{"compound": "α-cristobalite SiO2(101) with 4.9 single silanols per nm²", "system": "adsorbed product of the step O-Si(nPr)Cl2* + H → O-SiCl2* + C3H8 (earlier: Si(nPr)Cl3 binds at O-H and loses Cl as HCl), coverage 0.61 per nm²", "method": "r2SCAN on r2SCAN+rVV10 geometries", "remark": "the product may have lower forms", "shift of the vacuum level by the adsorbate (relative to the adsorbate-free surface) [eV]": 0.01}